First-principles data

| crystal | symmetry | method | enthalpy of formation [eV/atom] |
|---|---|---|---|
| Sr₂CuAg₃Te₄ | C222, orthorhombic | PET-OMat-S (machine-learned potential) | -0.65 |
| MgGaPd₂ | Fm3̄m, cubic | SevenNet-0 (machine-learned potential) | -0.71 |